{"compound": "the reaction SiBrCl2* → SiBrCl* + Cl* on Si/Ti-terminated C54-TiSi2(131) (axes a < b < c)", "method": "rev-vdW-DF2", "Cl–Si distance in the transition state, breaking bond [angstrom]": 2.74, "absolute value of the transition-state imaginary frequency, frozen slab [cm-1]": 108, "net Bader charge of the adsorbate at the transition state [e]": -0.90, "zero-point energy contribution to the forward activation barrier [eV]": -0.01}
{"compound": "niobium disilicide", "space_group": "P6222, no. 180", "system": "freestanding nanowire (growth direction [2-1-10], diameter 0.48 nm), 6 atoms/cell, cell formula Nb2Si4", "method": "DFT (r2SCAN)", "remark": "not checked against measurements; partly reconstructed from the ideal cut", "energy ΔE above the bulk crystalline phase (T = 0 K) [eV per atom]": 1.410, "excess energy per unit nominal surface area at 0 K [J/m^2]": 1.86}
{"compound": "4H-carborundum", "system": "F_{C}–C_{Si}, 4H polytype, charge 0, Cs symmetry, local vibrational mode: the only one, mostly of atoms other than the defect's C and F, in a phonon gap", "method": "RPBE at r2SCAN's lattice", "remark": "its lab check passed, but had no case like this", "harmonic wavenumber [cm-1]": 681}
{"compound": "CrB-type HfAl", "space_group": "Cmcm", "system": "(111) top surface, current along [10-1], single crystal with fully diffuse surfaces", "method": "r2SCAN + a Boltzmann size-effect model", "remark": "not checked against measurements; its bulk resistivity comes from a calculation that missed its lab check", "295 K resistivity of a square nanowire, 5 nm × 5 nm cross-section [μΩ·cm]": 62.8, "295 K resistivity of a square nanowire, 10 nm × 10 nm cross-section [μΩ·cm]": 44.8, "295 K resistivity of a square nanowire, 20 nm × 20 nm cross-section [μΩ·cm]": 36.1}
{"compound": "amorphous Ta2O5 with 4.7×10¹⁴ OH/cm²", "system": "reaction [C6H6N]* + Ru(tmm)(CO)3 → [C6H6N]Ru(tmm)(CO)2* + CO (Ru(tmm)(CO)3 = tricarbonyl(trimethylenemethane)ruthenium) at a full inhibitor layer of aniline (bound by aniline + OH* → C6H6N* + H2O; 3.9 per nm²), less one molecule per cell,, lateral cell area: 1.27 nm²", "method": "r2SCAN+rVV10", "remark": "not checked against measurements; one patch of a glass that a learned potential made; the slab has a lower form", "E(adsorbed products) − E(separated reactants) [eV]": 1.39, "ΔE, separated reactants → separated products [eV]": 1.53}
{"compound": "a-SiO2 surface at a coverage of 4.1 OH/nm²", "system": "band of the skeletal bend at N bonded to two C and Hf (mixed with the skeletal bend at Hf bonded to five C, two N and O; one mode per cell) at the reacting site before the step O-H* + O-Hf(C5H5)(NMe2)2* → (O)2Hf(C5H5)(NMe2)* + HNMe2 (earlier: HfCp(NMe2)3 binds at O-H and loses NMe2 as HNMe2), lateral cell size 1.5 nm²", "method": "r2SCAN+rVV10", "remark": "one small patch, and a learned potential made the glass; less sure, as it couples to atoms that were held", "contribution of the assigned motion to the band [%]": 47}
{"compound": "dimerized Si(100)-(2×1) surface saturated with one Cl atom per dimer atom", "system": "reaction BCl3 → BCl2* + Cl* (opening one of the surface's Si-Si bonds), 10 Pa gas pressure, 1.18 nm² cell", "method": "transition-state theory on r2SCAN+rVV10", "remark": "this method missed its lab check on sticking probabilities", "activation energy for reaction out of the adsorbed state from the Arrhenius equation at 250 °C [eV]": 2.92, "log10 of the forward prefactor in s⁻¹ at 250 °C, with the adsorbed state as the initial state": 10.7, "log10[k(250 °C)/s⁻¹] for the adsorbed precursor state reacting": -17.4, "log10 of the reverse rate constant in s⁻¹ at 250 °C": 2.3, "log10 of the one-way (forward) rate per site in s⁻¹ at 250 °C, with no reverse reaction": -27.1}
{"compound": "initially clean anatase TiO2(101) after substitution of 7.8 O atoms per nm², each by 2 F", "system": "lateral cell area of 1.16 nm²", "method": "r2SCAN+rVV10", "remark": "a rebuilt layer, which a real surface needn't reach", "mean Bader charge of added F bonded to 1 Ti [e]": -0.57, "average F–Ti distance for added F with 1 bonded Ti neighbours [angstrom]": 1.744}
{"compound": "NH-functionalized TiN(111) with all sites of the next N plane taken by NH", "system": "aniline adsorbed, 10 Pa gas pressure, 0.93 nm² cell", "method": "transition-state theory on rev-vdW-DF2//r2SCAN+rVV10", "remark": "not checked against measurements", "log10 θeq of the intact molecule at 250 °C, neglecting reactions": -8.3}
{"compound": "B/Co(0001) adlayer system with atomic B", "system": "simulation cell of 0.85 nm² in the surface plane", "method": "rev-vdW-DF2", "remark": "the surface itself rearranges", "electron work function at a surface coverage of 23.5 nm⁻² [eV]": 5.22, "mean net charge per adsorbate from Bader analysis, coverage 23.5 per nm² [e]": -0.10}
{"compound": "xenon–gold neutral-atom pair in isolation", "system": "lowest electronic state found, relative to the separated-atom limit", "method": "scalar-relativistic CCSD(T)", "remark": "not checked against measurements", "interaction energy at a separation of 2 Å [eV]": 4.877, "interaction energy at a separation of 2.2 Å [eV]": 1.907, "interaction energy at a separation of 2.4 Å [eV]": 0.692, "interaction energy at a separation of 2.6 Å [eV]": 0.223, "interaction energy at a separation of 2.8 Å [eV]": 0.049}
{"compound": "hydrogenated amorphous silicon nitride (SiN:H) with 20% H (modelled as Si44N62H26)", "system": "reaction Si-N + H2 → Si-H + H-N of one molecule with one Si-N bond, at one 1.75 Å bond picked for a low transition state, with the attacked Si bonded to 4 N, and the leaving N to 3 Si at angles of 116° and 133° to the bond", "method": "PBE0-D3(BJ) on r2SCAN+rVV10 geometries", "remark": "not checked against measurements; the glass is a bond-switching model", "energy of the pre-reaction complex relative to the gas-phase molecule and the bare glass [eV]": -0.02}
{"compound": "amorphous In-Ga-Zn-O (In:Ga:Zn = 1:3:2)", "system": "O atom (bonded to 1 In and 2 Ga; 3.77 Å from the defect) at interstitial H (charge -1; as H on metal; nearest metals Ga at 1.6 Å, Zn at 1.8 Å, Ga at 3.0 Å, Ga at 3.3 Å and Zn at 3.4 Å)", "method": "DFT (r2SCAN)", "remark": "such values missed their lab check; a learned potential made the glass; usually not the lowest form at this charge", "electric quadrupole coupling constant C_Q of the O-17 nucleus [MHz]": 5.14, "ηQ": 0.53}
{"compound": "carbon on oxygen's site in a stack of monoclinic HfO2(001) sandwiched between TaC(001) electrodes", "system": "d = 1.3 Å from the electrode's outermost plane, interface 1, 2 Hf + 1 Ta coordination, 7.5×10¹³ cm^-2", "method": "hybrid DFT (HSE06)", "remark": "one site in one model; the defect moves or rebonds away from this site", "number of electrons transferred from the defect to the electrode (Bader)": -0.13, "Bader effective charge of the C atom (negative = electrons gained) [e]": -1.20}
{"compound": "C at the (11-22)[1-100] symmetric tilt grain boundary in hcp Ru", "system": "interstitial, 1.06 solute atoms per nm²", "method": "DFT (r2SCAN)", "shortest C–Ru interatomic distance [angstrom]": 2.06, "net Bader charge of the C solute atom [e]": -0.85, "GB expansion along the plane normal, referenced to the clean GB [angstrom]": 0.04}
{"compound": "the gas-phase protolysis Zn(C2H5)2 + CH3CH(CH3)OH → Zn(CH3CH(CH3)O)(C2H5) + C2H6", "method": "ωB97M-V//ωB97X-D3(BJ)", "heat of reaction ΔH at 298 K [kJ mol⁻¹]": -77.0, "free enthalpy of reaction ΔrG at 100 °C and 1 bar [kJ mol⁻¹]": -69.3, "free enthalpy of reaction ΔrG at 200 °C and 1 bar [kJ mol⁻¹]": -66.5, "free enthalpy of reaction ΔrG at 300 °C and 1 bar [kJ mol⁻¹]": -63.6, "free enthalpy of reaction ΔrG at 400 °C and 1 bar [kJ mol⁻¹]": -60.5}
{"compound": "GaAs", "space_group": "F-43m", "system": "Be on Ga's site at the coherent twin boundary on (111), a rotation twin, charge -1, relative to its site in the bulk on the polar fault's lower-energy side", "method": "r2SCAN (VASP)", "remark": "not checked against measurements; uncertain by about 0.005 eV from the potential step across the fault", "relative defect energy ΔE at a hexagonal (h) site 1.2 Å from the fault mid-plane towards the anion-polar face [eV]": 0.030, "segregation energy in a cubic-stacked layer 2.0 Å from the fault centre towards the cation face [eV]": 0.015, "site energy at 4.5 Å from the fault center toward the anion face (cubic stacking) [eV]": -0.001, "segregation energy in a cubic-stacked layer 5.3 Å from the fault centre towards the cation face [eV]": 0.001}
{"compound": "Si vacancy near the interface of SiO2 on Si(001) under 1.5% biaxial tension", "system": "7.6 Å into the Si from interface 1, Si coordination 4", "method": "DFT (r2SCAN)", "remark": "one site in one model; shallow levels aren't counted", "thermodynamically stable charge state with the Fermi level at the Si valence band maximum [e]": 0.00, "thermodynamically stable charge state for EF at the Si CBM [e]": -1}
{"compound": "amorphous HfO2 with 6.7 OH per nm²", "system": "reaction WCl5 → WCl4* + Cl*, 1.19 nm² cell", "method": "r2SCAN+rVV10", "remark": "not checked against measurements; one patch of a glass that a learned potential made; other bonds change too", "E(adsorbed products) − E(separated reactants) [eV]": -3.51}
{"compound": "gaseous Cu(NH2)(acac)⁺", "system": "singlet, cation of: (acetylacetonato)(amido)copper", "method": "ωB97X-D3(BJ)", "remark": "a ground state's spin is unsure", "net Hirshfeld charge on the Cu atom [e]": 0.72, "amido ligand charge (Hirshfeld) [e]": 0.26, "net charge on the acac moiety from Hirshfeld population analysis [e]": 0.02}
{"compound": "the gas-phase dissociative ionization e⁻ + CoClBr2 → CoClBr + Br⁺ + 2 e⁻", "method": "PBE0-D3(BJ)//ωB97X-D3(BJ)", "remark": "not checked against measurements", "thermodynamic threshold (T = 0 K) [eV]": 13.20}
{"compound": "amorphous In-Ga-Zn-O (In:Ga:Zn = 3:1:1)", "system": "O atom (bonded to 3 In and 1 Zn; 2.86 Å from the defect) at an O vacancy holding two H (charge +2; as one H on metal and a hydroxyl; the missing O was bonded to 3 In and 1 Ga; nearest metals Ga at 1.7 Å, In at 2.3 Å, In at 2.6 Å, In at 2.9 Å and In at 3.3 Å)", "method": "HSE06 on r2SCAN geometries", "remark": "such values missed their lab check; a learned potential made the glass; the sign means little, as η is near 1", "electric quadrupole coupling constant C_Q of the O-17 nucleus [MHz]": 3.67}
{"compound": "hexagonal gallium mononitride", "system": "Rh_{Ga}, net magnetization 2 μB (q = 0), 3 μB (q = -1)", "method": "DFT (r2SCAN)", "remark": "such energies were too low in their lab check", "Eem for electron capture at q = 0 (vertical, if radiative) [eV]": 0.14, "vertical defect-to-conduction-band transition energy, initial charge -1 [eV]": 1.27, "Eem^vert (h⁺ capture, initial q = -1) [eV]": 1.09, "E_abs for hole photoemission to the valence band from q = 0 (vertical) [eV]": 2.22}
{"compound": "In-doped, O-deficient anatase TiO2 (2 In_Ti + 1 V_O in 8 f.u.)", "system": "most favorable arrangement found, P1 symmetry, no external stress", "method": "r2SCAN+rVV10", "remark": "not checked against measurements; the anatase cell is probably only metastable; the anatase cell is partly reconstructed", "shortest crystallographic axis length [angstrom]": 3.401, "middle lattice parameter [angstrom]": 3.667, "largest of the lattice constants a, b and c [angstrom]": 10.900, "V per formula unit [Å^3]": 32.80, "maximum ionic displacement relative to the ideal sites [angstrom]": 1.39}
{"compound": "hafnium metal", "space_group": "P63/mmc, no. 194", "system": "solute Cu atoms", "method": "RPBE on r2SCAN geometries", "remark": "the same calculation in r2SCAN missed its lab check; this route is in doubt", "activation energy for interstitial diffusion at equilibrium, referenced to the most stable site [eV]": 2.11}
{"compound": "Si(NH2)2(OH)-NH2 + HF reaction in water (Si–N bond breaking, silicon nitride cluster model)", "system": "associative attack at 1 molar etchant, with 3 more water molecules included explicitly", "method": "LC-ωPBE-D3(BJ)/SMD//B3LYP-D4", "remark": "this method missed its lab check; the change with temperature is unreliable; ωB97M-V's Si-N barriers are far below those from measured etch rates", "decadic logarithm of the Eyring–Polanyi rate per bond in s⁻¹ at 80 °C with etchant at 1 mol dm⁻³": 9.4}
{"compound": "GaAs:Ge (F-43m, [Ge] = 1.4×10²¹ cm⁻³, 6.25% of the Ga sublattice)", "system": "periodic charge-neutral doping, pristine r2SCAN lattice constants, SOC not included", "method": "DFT (r2SCAN)", "remark": "not checked against measurements; the band is ill-defined at some k-points; the sampled k-points may miss some valleys", "height of the Fermi level above the conduction band bottom [eV]": 0.775}
{"compound": "Zr at the coincidence interface of Cu(111) with Ru(0001)", "system": "substituting on the most compressed Cu site, one solute atom per 0.72 nm², matched at 13:12 surface cells, rotated by 16.1°, Ru strained by -2.7% and -2.7%", "method": "DFT (r2SCAN)", "remark": "not checked against measurements; an idealized interface, with no sites tried inside the Ru", "ΔE_seg (bulk Cu substitutional reference, negative = exothermic segregation) [eV]": -0.05}
{"compound": "Aurivillius-phase strontium bismuth tantalum oxide", "space_group": "Cmc21, no. 36", "system": "In_{Sr}, under the most favourable growth conditions for the dopant, Δμ_In = -1.26 eV and Δμ_Sr = -5.01 eV relative to the elemental phases", "method": "r2SCAN with HSE06 band edges", "remark": "not checked against measurements", "energy of formation for net charge +1 with the electron chemical potential at the VBM [eV]": -1.42, "energy of formation for net charge -1 with the electron chemical potential at the VBM [eV]": 5.08, "defect formation energy E^f for a mid-gap Fermi level [eV]": 0.46}
{"compound": "HfO2 with the monoclinic P21/c structure and 12.5% cationic substitution by Ce", "system": "lattice-matched to the polar phase's (001) plane under 0% biaxial strain, own minimum-energy orientation, cation disorder from a single Hf28Ce4O64 SQS", "method": "r2SCAN+rVV10", "mass density [g/cm³]": 9.754, "effective IR-active phonon frequency [cm-1]": 331}
{"compound": "layer of adsorbed CH3 on silicon-terminated NiSi2 (111)", "system": "simulation cell of 1.15 nm² in the surface plane", "method": "optB88-vdW//rev-vdW-DF2", "remark": "not checked against measurements", "average E_ads at 0.9 adsorbates/nm², negative for exothermic adsorption [eV]": -2.69, "average E_ads at 3.5 adsorbates/nm², negative for exothermic adsorption [eV]": -2.61, "average E_ads at 5.2 adsorbates/nm², negative for exothermic adsorption [eV]": -2.58, "average E_ads at 7.8 adsorbates/nm², negative for exothermic adsorption [eV]": -2.53}
{"compound": "amorphous InGaZnO4 of low density (4.75 g/cm³)", "system": "O atom (bonded to 1 In and 2 Ga at 1.83 to 2.10 Å) (the lower in coupling of 2 such), defect-free, quenched sample 6", "method": "LAK on r2SCAN geometries", "remark": "such values missed their lab check; a learned potential made the glass", "electric quadrupole coupling constant C_Q of the O-17 nucleus [MHz]": 4.23}